TiAl2Ru3 [P4/mmm] was studied in r2SCAN meta-GGA, where its D_calc equals 8.193 g/cm³, its average nearest-neighbor distance ⟨dNN⟩ equals 2.604 angstrom, its lattice constant a equals 3.027 angstrom, its c lattice constant equals 8.958 angstrom and its Al-site bond length averaged over the 14 nearest neighbours equals 2.777 angstrom. Within GLLB-SC, rock-salt CaS [Fm-3m] (+2.4% uniaxial strain along [001], other dimensions held) is found to have a calculated band-gap energy of 4.64 eV. When unstrained CaS (Fm-3m) is measured, the band gap is 4.4 eV.